Computed values

Compound  Space group  Method  Calculated energy difference ΔE (absorption onset minus band gap) [eV]  Energy at which direct absorption first reaches 10 per micrometre [eV]  Optical absorption coefficient for vertical transitions at a wavelength of 589 nm [per μm]  η_max of an ideal 0.5 μm thick solar cell (direct transitions only) [%]
Li5Mn5O12  C2/m, No. 12  r2SCAN+U shifted to the HSE06 gap  0.07  2.96  0.00  15.7